Computed values

Hf2Ru3In2 [I4/mmm] was studied in r2SCAN, where its net magnetization equals 0.00 μ_B/atom.

Within r2SCAN+D4, 1T-titanium(IV) telluride [P-3m1, No. 164] is found to have an energy of exfoliation of 17.9 meV/Å^2.

Within r2SCAN, Na2CaTeBr2 [Ibam, No. 72] is found to have an E_form of -1.82 eV/atom.

Within r2SCAN, Hf3TaOs2N(331) surface [Fd-3m, No. 227] is found to have a specific surface energy of 2.84 J/m².

BaSrTeSe(10-14) surface [R3m, No. 160] was studied in r2SCAN+rVV10, where its specific surface energy equals 0.43 J/m².

Within r2SCAN, Hf2V2Si3(20-1) surface [P2_1/c, No. 14] is found to have a specific surface energy of 2.44 J/m².

Within r2SCAN+rVV10, Zr2Se [Pnnm] is found to have a shear modulus of elasticity of 62 GPa and a Young's modulus E of 161 GPa.

PrNbRu2 [P4/mmm, No. 123] was studied in r2SCAN, where its shear modulus of elasticity equals 48.3 GPa and its Young's modulus E equals 131 GPa.